Within LAK on r²SCAN geometries, a Ga atom (neighbours O at 1.81, 1.82 and 1.85 Å; nearest metal Zn at 3.15 Å; 1.86 Å from the defect) with the most spin in its sphere at an O vacancy (charge +1; the missing O was bonded to 1 In, 1 Ga and 1 Zn; nearest metals Ga at 1.9 Å, In at 2.1 Å, Zn at 2.7 Å, Zn at 2.8 Å and Zn at 3.4 Å) in InGaZnO4 in a low-density amorphous state at 5.53 g/cm³ (remark: not checked against measurements; a learned potential made the glass; it may ionize in a larger cell; the isotropic part lacks core polarization; this form is never the stable one in HSE06) is found to have a ⁶⁹Ga isotropic hyperfine coupling constant of 1041 MHz, a smallest-magnitude principal value of the ⁶⁹Ga hyperfine tensor of 990 MHz, an intermediate-magnitude principal component of the gallium-69 hyperfine interaction of 993 MHz and a ⁶⁹Ga hyperfine tensor eigenvalue of greatest magnitude of 1139 MHz.